{"formula": "Al2O3", "sg": "No. 60", "xc": "r2SCAN shifted to the HSE06 gap", "photon energy at which the direct absorption coefficient reaches 1 μm⁻¹ [eV]": 7.55, "calculated energy difference ΔE (absorption onset minus band gap) [eV]": 0.05, "photon energy at which the direct absorption coefficient reaches 10 μm⁻¹ [eV]": 8.17, "α at 589 nm (direct transitions only) [per μm]": 0.00, "maximum theoretical PV efficiency for a 0.5-micrometer-thick absorber (direct absorption only) [%]": 0.0}
{"formula": "LiHo3Ge2O8F2", "sg": "No. 15", "xc": "r2SCAN shifted to the HSE06 gap", "remark": "4f levels left out", "photon energy at which the direct absorption coefficient reaches 1 μm⁻¹ [eV]": 6.24, "calculated energy difference ΔE (absorption onset minus band gap) [eV]": 0.06, "photon energy at which the direct absorption coefficient reaches 10 μm⁻¹ [eV]": 6.99, "α at 589 nm (direct transitions only) [per μm]": 0.00, "maximum theoretical PV efficiency for a 0.5-micrometer-thick absorber (direct absorption only) [%]": 0.0}
{"formula": "Rb2Tb2NpS6", "sg": "C2/m", "xc": "r2SCAN+rVV10 shifted to the HSE06 gap", "remark": "4f levels left out", "photon energy at which the direct absorption coefficient reaches 1 μm⁻¹ [eV]": 3.17, "calculated energy difference ΔE (absorption onset minus band gap) [eV]": 0.20, "photon energy at which the direct absorption coefficient reaches 10 μm⁻¹ [eV]": 3.94, "α at 589 nm (direct transitions only) [per μm]": 0.00, "maximum theoretical PV efficiency for a 0.5-micrometer-thick absorber (direct absorption only) [%]": 1.9}
{"formula": "C26H34N4O10", "sg": "No. 2", "xc": "r2SCAN+rVV10 shifted to the HSE06 gap", "photon energy at which the direct absorption coefficient reaches 1 μm⁻¹ [eV]": 4.08, "calculated energy difference ΔE (absorption onset minus band gap) [eV]": 0.02, "photon energy at which the direct absorption coefficient reaches 10 μm⁻¹ [eV]": 4.08, "α at 589 nm (direct transitions only) [per μm]": 0.00, "maximum theoretical PV efficiency for a 0.5-micrometer-thick absorber (direct absorption only) [%]": 0.0}
{"formula": "BeFe2Br8", "sg": "No. 1", "xc": "r2SCAN+U+rVV10 shifted to the HSE06 gap", "photon energy at which the direct absorption coefficient reaches 1 μm⁻¹ [eV]": 2.85, "calculated energy difference ΔE (absorption onset minus band gap) [eV]": 0.09, "photon energy at which the direct absorption coefficient reaches 10 μm⁻¹ [eV]": 3.01, "α at 589 nm (direct transitions only) [per μm]": 0.00, "maximum theoretical PV efficiency for a 0.5-micrometer-thick absorber (direct absorption only) [%]": 6.3}
{"formula": "EuAt2", "sg": "No. 164", "xc": "r2SCAN+rVV10 shifted to the HSE06 gap", "photon energy at which the direct absorption coefficient reaches 1 μm⁻¹ [eV]": 3.00, "calculated energy difference ΔE (absorption onset minus band gap) [eV]": 0.01, "photon energy at which the direct absorption coefficient reaches 10 μm⁻¹ [eV]": 3.04, "α at 589 nm (direct transitions only) [per μm]": 0.00, "maximum theoretical PV efficiency for a 0.5-micrometer-thick absorber (direct absorption only) [%]": 4.6}
{"formula": "LiAlGeS4", "sg": "No. 82", "xc": "r2SCAN shifted to the HSE06 gap", "photon energy at which the direct absorption coefficient reaches 1 μm⁻¹ [eV]": 4.28, "calculated energy difference ΔE (absorption onset minus band gap) [eV]": 0.45, "photon energy at which the direct absorption coefficient reaches 10 μm⁻¹ [eV]": 4.36, "α at 589 nm (direct transitions only) [per μm]": 0.00, "maximum theoretical PV efficiency for a 0.5-micrometer-thick absorber (direct absorption only) [%]": 0.0}
{"formula": "BiIn2GaS6", "sg": "No. 11", "xc": "r2SCAN+rVV10 shifted to the HSE06 gap", "photon energy at which the direct absorption coefficient reaches 1 μm⁻¹ [eV]": 2.98, "calculated energy difference ΔE (absorption onset minus band gap) [eV]": 0.26, "photon energy at which the direct absorption coefficient reaches 10 μm⁻¹ [eV]": 3.24, "α at 589 nm (direct transitions only) [per μm]": 0.00, "maximum theoretical PV efficiency for a 0.5-micrometer-thick absorber (direct absorption only) [%]": 5.1}